First-principles data

Task: estimate the r2SCAN meta-GGA result for the Cd-Zn compound Cd₅Zn [P6̄m2].
Answer: theoretical VBM–CBM gap 0.00 eV

Task: estimate the AK13 result for strontium manganese tin oxide (Sr₂MnSnO₆) [I4/m] (biaxially strained by -1.2% in the (001) plane).
Answer: theoretical VBM–CBM gap 1.28 eV

Task: estimate the r2SCAN meta-GGA result for scandium molybdenum silicide (Sc₂MoSi₅) [I4mm].
Answer: theoretical VBM–CBM gap 0.00 eV

Q: What does DFT (PBEsol) give for ZrSi₂O₆ [P3̄1m] (in the unit cell of ZrGe₂O₆)?
A: The theoretical VBM–CBM gap is 3.19 eV.

Task: estimate the PBE0+SOC result for rubidium palladium sulfide (Rb₂PdS₂) [Immm] (ε = +1% along [100], all other strain components zero).
Answer: theoretical VBM–CBM gap 2.94 eV

Q: What does HSE06 hybrid DFT give for vanadium nickel selenide (VNi₃Se₄) [P4̄3m]?
A: The theoretical VBM–CBM gap is 0.00 eV.

Task: estimate the WC result for hafnium titanium tin oxide (HfTiSnO₆) [P312].
Answer: theoretical VBM–CBM gap 1.86 eV

Q: What does DD-RSH-CAM give for chalcopyrite GaAlN₂ (biaxially strained by +2.4% in the (100) plane)?
A: The theoretical VBM–CBM gap is 4.47 eV.

Q: What does HSEsol give for SrO₂ (strontium dioxide) [Cmcm] (under uniaxial strain of +1.5% in the [001] direction)?
A: The theoretical VBM–CBM gap is 4.34 eV.

Q: What does DFT-LDA give for KC₂S₂ [I4/mmm]?
A: The theoretical VBM–CBM gap is 1.33 eV.

Q: What does HSE06 hybrid DFT give for CaSiPAs [I212121]?
A: The theoretical VBM–CBM gap is 1.80 eV.

Q: What does r2SCAN meta-GGA give for Ti₂Zr₄B₃C [C2]?
A: The theoretical VBM–CBM gap is 0.00 eV.